Computed values

formula  case  method  remark  ΔE$_{ads}$ for the molecularly adsorbed state (negative = stable) [eV]
amorphous SiO2 with 4.1 OH per nm²  bis(ethylbenzene)molybdenum adsorbed, 1.45 nm² cell  rev-vdW-DF2//r2SCAN+rVV10  not checked against measurements; one patch of a glass that a learned potential made; the slab has a lower form  -1.07